crystal; space group; case; method; polar phonon's effective energy [meV]; longitudinal modulus, as AMSET was given it [GPa]
GeO₄Ti; I4₁md; temperature: 300, carriers: electrons, doping: 19; r2SCAN; 71; 405